Calculated properties

## P on C's site with added H near the interface of SiO2 on 4H-SiC(11-20), 2.1 Å into the 4H-SiC from interface 1
HSE06 results
remark: one site in one model; shallow levels aren't counted; includes a wider rearrangement of the stack
stable charge with the Fermi level at the VBM of 4H-SiC: 2 e
stable charge with the Fermi level at the CBM of 4H-SiC: 0.00 e